compound & case & functional & remark & result \\
\hline
Ga vacancy near the interface of SiO₂ on polar GaN & 5.9 Å from interface 1 on the GaN side, GaN (0001) (Ga face) meets SiO₂, 4 N bonded site, EF − E_VBM(GaN) = 0, elemental reference α-Ga & r2SCAN meta-GGA & one site in one model; the defect moves or rebonds away from this site; not checked against measurements & E_form(q = +2) 7.34 eV \\
CH₂CHCHCH/Rh(100) & - & RPBE//rev-vdW-DF2 & the same calculation in rev-vdW-DF2 missed its lab check & E_f (vs. CH₄(g), H₂(g)) 4.21 eV \\
an O vacancy near the interface of Hf0.5Zr0.5O2/SiO2 on Si(001) & 2.7 Å into the amorphous SiO2 from interface 2, the first interface of SiO2 with Hf0.5Zr0.5O2, at a site bonded to 2 Si, Fermi level at the VBM of Si, against O2 molecules & HSE06 hybrid DFT & one site in one model; not checked against measurements & E_form(q = 0) 5.30 eV \\
atomic B adsorbed on Ru(0001) precovered with 23.6 B per nm² & 1.02 nm² cell & RPBE//rev-vdW-DF2 & the same calculation in rev-vdW-DF2 missed its lab check on clean surfaces; the surface itself rearranges; the layer has a lower arrangement that the search missed; the search may have missed a lower arrangement of the layer & E_f (vs. BH₃(g), H₂(g)) -0.68 eV; coverage-induced change in adsorption energy from the clean surface (positive if weaker) 0.20 eV \\
interstitial hydrogen near the interface between HfO₂ and Ge(001) & 7.0 Å into the Ge from interface 1, the upper (001) face of Ge against HfO2, bonded to 2 Ge at charge +1, bonded to 1 Ge at charge -1, Fermi level at the VBM of Ge, against H2 molecules & HISS & one site in one model; not checked against measurements & E_form(q = +1) 1.13 eV; E_form(q = 0) 1.83 eV; E_form(q = -1) 2.28 eV \\
CH2C(O)CHC(CH)O adsorbed on Ir(100) & - & rev-vdW-DF2 & this method missed its lab check & formation energy taking CH₄(g), H₂O(g) and H₂(g) as reference states 4.39 eV \\
adsorbed Ru(CO)₃ on Al/Ru-terminated RuAl(110) & - & rev-vdW-DF2 & this method missed its lab check & formation energy w.r.t. Ru(s) + CH₄(g) + H₂O(g) + H₂(g) 3.35 eV \\
Al(CH₃)₂* on F-precovered Al-terminated γ-TiAl(110) (17.5 F per nm²) & 1.37 nm² surface supercell & optB88-vdW//rev-vdW-DF2 & the same calculation in rev-vdW-DF2 missed its lab check on clean surfaces; the surface itself rearranges; the layer has a lower arrangement that the search missed; the search may have missed a lower arrangement of the layer; may include a further rebuilding of the surface & formation energy referenced to solid Al and gas-phase CH₄ and H₂ -0.28 eV \\
an O vacancy near the interface of amorphous ZrO2 on amorphous SiO2 & 0.6 Å into the amorphous ZrO2 from interface 2, at a site bonded to 1 Si + 2 Zr, Fermi level at the VBM of amorphous ZrO2, against O2 molecules & r2SCAN meta-GGA & one site in one model; includes a wider rearrangement of the stack; not converged with the cell's size; not checked against measurements & E_form(q = -1) 10.27 eV \\
missing O atom near the interface of amorphous La₂O₃ with amorphous HfO₂ & layer: amorphous La₂O₃, distance from interface 1: 0.5 Å, bonded atoms: 1 Hf + 3 La, Fermi level: VBM of a-La₂O₃, reference: O₂ molecules & HSE06 hybrid DFT & one site in one model; a lower structure may be missing; not checked against measurements & E_form(q = +2) -0.61 eV \\
atomically adsorbed hydrogen on Cl-covered Al₃Ti(110) (Al-terminated, initial Cl coverage 10.0 per nm²) & 1.4 nm² surface supercell & RPBE//rev-vdW-DF2 & the same calculation in rev-vdW-DF2 missed its lab check on clean surfaces; the surface itself rearranges; an adsorbed state may be short-lived; the layer has a lower arrangement that the search missed; may include a further rebuilding of the surface & formation energy referenced to gas-phase H₂ -0.25 eV; coverage-induced change in adsorption energy from the clean surface (positive if weaker) -0.26 eV \\
Ga on Si's site near the interface of amorphous SiO₂ on amorphous InGaZnO₄ (model 2) & 0.6 Å into the amorphous SiO2 from interface 1, at a site bonded to 4 O, Fermi level at the VBM of amorphous InGaZnO4, against α-Ga and Si & HISS & one site in one model; a hybrid's energy for a metal is a doubtful reference; not checked against measurements & E_form(q = 0) 5.34 eV; E_form(q = -1) 6.71 eV \\